Calculated properties

Task: estimate the LAK on r²SCAN geometries result for a Zn atom (bonded to 5 O; to 4 O without the defect; 3.95 Å from the defect) at interstitial H (charge -1; as H on metal; nearest metals Zn at 1.6 Å, Zn at 1.8 Å, Zn at 2.7 Å, Zn at 3.0 Å and Ga at 3.1 Å) in amorphous mixed oxide of indium, gallium and zinc in the atomic proportions 1:1:4 (remark: such values missed their lab check; a learned potential made the glass; usually not the lowest form at this charge).
Answer: ⁶⁷Zn quadrupole coupling constant (C_Q) 16.6 MHz

Task: estimate the HSE06 on r²SCAN geometries result for a Zn atom (bonded to 4 O at 1.89 to 2.10 Å) (the lower in coupling of 2 such) in amorphous mixed oxide of indium, gallium and zinc in the atomic proportions 1:3:6 (defect-free, quenched sample 8) (remark: such values missed their lab check; a learned potential made the glass).
Answer: ⁶⁷Zn quadrupole coupling constant (C_Q) -19.7 MHz

Task: estimate the LAK on r²SCAN geometries result for a Zn atom (neighbours O at 1.97, 2.00 and 2.03 Å; H at 1.62 Å; nearest metal Zn at 2.70 Å; 1.62 Å from the defect) at an O vacancy holding one H (charge -1; as H on metal; the missing O was bonded to 2 In and 2 Zn; nearest metals Zn at 2.1 Å, Zn at 2.2 Å, In at 2.5 Å, In at 2.5 Å and In at 3.2 Å) in amorphous In-Zn mixed oxide with a molar In-to-Zn ratio of 2:1 (remark: such values missed their lab check; a learned potential made the glass; the structure isn't a minimum in HSE06; it may ionize in a larger cell; metals trap two of the electrons, and in HSE06 such forms are almost never as stable as charge +1; includes a lasting rearrangement of the glass).
Answer: ⁶⁷Zn quadrupole coupling constant (C_Q) -18.8 MHz and electric-field-gradient (EFG) asymmetry η 0.60

Task: estimate the LAK on r²SCAN geometries result for a Zn atom (bonded to 4 O; 2.31 Å from the defect) at an O vacancy holding two H (charge 0; as two H on metals; the missing O was bonded to 3 In; nearest metals In at 2.1 Å, In at 2.2 Å, In at 2.2 Å, In at 3.0 Å and In at 3.4 Å) in amorphous mixed oxide of indium, gallium and zinc in the atomic proportions 4:1:1 (remark: such values missed their lab check; a learned potential made the glass).
Answer: ⁶⁷Zn quadrupole coupling constant (C_Q) 23.4 MHz

Task: estimate the DFT (r2SCAN) result for a Zn atom (bonded to 4 O; 3.11 Å from the defect) at interstitial H (charge -1; as a hydroxyl; nearest metals Zn at 2.5 Å, In at 2.7 Å, In at 2.8 Å, In at 3.0 Å and Zn at 3.1 Å) in amorphous mixed oxide of indium, gallium and zinc in the atomic proportions 2:1:2 (remark: such values missed their lab check; a learned potential made the glass; metals trap two of the electrons, and in HSE06 such forms are almost never as stable as charge +1; includes a lasting rearrangement of the glass).
Answer: ⁶⁷Zn quadrupole coupling constant (C_Q) -25.8 MHz and electric-field-gradient (EFG) asymmetry η 0.41

Q: What does DFT (r2SCAN) give for a Zn atom (bonded to 5 O at 1.89 to 2.47 Å) in amorphous Ga-Zn mixed oxide with a molar Ga-to-Zn ratio of 1:1 (defect-free, quenched sample 8) (remark: such values missed their lab check; a learned potential made the glass; the sign means little, as η is near 1)?
A: The ⁶⁷Zn quadrupole coupling constant (C_Q) is -18.2 MHz and the electric-field-gradient (EFG) asymmetry η is 0.95.

Q: What does DFT (r2SCAN) give for a Zn atom (bonded to 5 O at 2.01 to 2.44 Å) in amorphous In-Ga-Zn oxide (In:Ga:Zn = 10:1:1) (defect-free, quenched sample 6) (remark: such values missed their lab check; a learned potential made the glass)?
A: The ⁶⁷Zn quadrupole coupling constant (C_Q) is -16.2 MHz and the electric-field-gradient (EFG) asymmetry η is 0.89.

Q: What does LAK on r²SCAN geometries give for a Zn atom (bonded to 4 O; 2.42 Å from the defect) at interstitial H (charge -1; as a hydroxyl; nearest metals Zn at 2.4 Å, Ga at 2.4 Å, Zn at 2.5 Å, Zn at 2.7 Å and Zn at 2.7 Å) in amorphous Ga-Zn oxide (Ga:Zn = 1:5) (remark: such values missed their lab check; a learned potential made the glass; metals trap two of the electrons, and in HSE06 such forms are almost never as stable as charge +1; includes a lasting rearrangement of the glass)?
A: The ⁶⁷Zn quadrupole coupling constant (C_Q) is 12.0 MHz.

Q: What does DFT (r2SCAN) give for a Zn atom (bonded to 5 O; 3.82 Å from the defect) at an O vacancy holding one H (charge -1; as H on metal; the missing O was bonded to 2 Ga and 1 Zn; nearest metals Ga at 1.5 Å, Ga at 1.6 Å, Zn at 2.0 Å, Ga at 3.5 Å and Zn at 3.5 Å) in amorphous mixed oxide of indium, gallium and zinc in the atomic proportions 1:3:2 (remark: such values missed their lab check; a learned potential made the glass; metals trap two of the electrons, and in HSE06 such forms are almost never as stable as charge +1)?
A: The ⁶⁷Zn quadrupole coupling constant (C_Q) is -19.5 MHz and the electric-field-gradient (EFG) asymmetry η is 0.78.

Q: What does DFT (r2SCAN) give for a Zn atom (bonded to 4 O; 2.31 Å from the defect) at interstitial H (charge +1; as a hydroxyl; nearest metals Zn at 2.3 Å, Zn at 2.3 Å, Zn at 2.6 Å, Zn at 2.9 Å and In at 3.0 Å) in amorphous In-Zn mixed oxide with a molar In-to-Zn ratio of 1:1 (remark: such values missed their lab check; a learned potential made the glass)?
A: The ⁶⁷Zn quadrupole coupling constant (C_Q) is -20.2 MHz and the electric-field-gradient (EFG) asymmetry η is 0.71.

Q: What does LAK on r²SCAN geometries give for a Zn atom (bonded to 4 O; 2.31 Å from the defect) at an O vacancy holding one H (charge +1; as H on metal; the missing O was bonded to 4 Zn; nearest metals Zn at 1.9 Å, Zn at 2.0 Å, Zn at 2.2 Å, Zn at 2.3 Å and Zn at 2.7 Å) in amorphous In-Zn mixed oxide with a molar In-to-Zn ratio of 1:5 (remark: such values missed their lab check; a learned potential made the glass; the sign means little, as η is near 1)?
A: The ⁶⁷Zn quadrupole coupling constant (C_Q) is -27.6 MHz.

Q: What does DFT (r2SCAN) give for a Zn atom (bonded to 5 O; to 4 O without the defect; 3.78 Å from the defect) at interstitial H (charge -1; as a hydroxyl; nearest metals Zn at 2.3 Å, Zn at 2.6 Å, In at 2.7 Å, In at 2.9 Å and In at 2.9 Å) in amorphous mixed oxide of indium, gallium and zinc in the atomic proportions 5:1:6 (remark: such values missed their lab check; a learned potential made the glass; it may ionize in a larger cell; metals trap two of the electrons, and in HSE06 such forms are almost never as stable as charge +1; includes a lasting rearrangement of the glass; the sign means little, as η is near 1)?
A: The ⁶⁷Zn quadrupole coupling constant (C_Q) is 18.4 MHz and the electric-field-gradient (EFG) asymmetry η is 0.91.

Q: What does LAK on r²SCAN geometries give for a Zn atom (bonded to 4 O; 3.76 Å from the defect) at an O vacancy holding one H (charge +1; as H on metal; the missing O was bonded to 2 Ga and 1 Zn; nearest metals Ga at 1.9 Å, Zn at 2.0 Å, Ga at 2.5 Å, Ga at 2.5 Å and Zn at 3.5 Å) in amorphous Ga-Zn mixed oxide with a molar Ga-to-Zn ratio of 2:1 (remark: such values missed their lab check; a learned potential made the glass; includes a lasting rearrangement of the glass)?
A: The ⁶⁷Zn quadrupole coupling constant (C_Q) is 23.2 MHz.

Task: estimate the DFT (r2SCAN) result for a Zn atom (bonded to 4 O at 1.97 to 2.02 Å) in amorphous mixed oxide of indium, gallium and zinc in the atomic proportions 2:1:3 (defect-free, quenched sample 5) (remark: such values missed their lab check; a learned potential made the glass; the sign means little, as η is near 1).
Answer: ⁶⁷Zn quadrupole coupling constant (C_Q) 11.8 MHz and electric-field-gradient (EFG) asymmetry η 0.96

Q: What does HSE06 on r²SCAN geometries give for a Zn atom (bonded to 4 O and 1 H; to 5 O without the defect; 2.15 Å from the defect) at an O vacancy holding one H (charge +1; as H on metal; the missing O was bonded to 1 In and 3 Zn; nearest metals Zn at 1.7 Å, Zn at 2.0 Å, Zn at 2.3 Å, In at 2.8 Å and In at 3.1 Å) in amorphous In-Zn oxide (In:Zn = 1:2) (remark: such values missed their lab check; a learned potential made the glass; includes a lasting rearrangement of the glass)?
A: The ⁶⁷Zn quadrupole coupling constant (C_Q) is 29.9 MHz.

Q: What does HSE06 on r²SCAN geometries give for a Zn atom (bonded to 5 O at 1.99 to 2.14 Å) in amorphous In-Ga-Zn oxide (In:Ga:Zn = 1:2:1) (defect-free, quenched sample 5) (remark: such values missed their lab check; a learned potential made the glass)?
A: The ⁶⁷Zn quadrupole coupling constant (C_Q) is 18.9 MHz.